{"compound": "Sc2AgIn5", "space_group": "Pbam", "method": "DFT-r2SCAN", "average partial charge on scandium by Bader partitioning [e]": 1.39, "average partial charge on silver by Bader partitioning [e]": -0.61, "average partial charge on indium by Bader partitioning [e]": -0.44}